Simulation summary

r2SCAN+rVV10 run on Sb4Se3Te3 (space group Cm), sheet, 1 layer finished: calculated direct gap Eg,dir = 1.008 eV
r2SCAN meta-GGA run on RbAuC2 (space group P4/mmm, tetragonal), (110) surface, slab thickness = 6.3 Å finished: calculated direct gap Eg,dir = 2.464 eV
r2SCAN meta-GGA run on Na2Li2PbSb2, slab model of the (10-11) surface, around 8 Å in thickness, indices relative to the ordered structure's axes, outermost Li exchanged for In finished: calculated direct gap Eg,dir = 0.855 eV
HSE03 run on Ag2PbBr4 (space group C2/m, monoclinic), (110) surface, slab thickness = 4.2 Å finished: calculated direct gap Eg,dir = 2.371 eV